First-principles data

Compound  Symmetry  Case  Method  Result
InAl4P2As3  Cm  -  HSE  shortest distance between two atoms 2.359 Å
SrZn2Sn2  P2_1/m  (010) surface, 6.8 Å film  v2-sregTM  work function 4.06 eV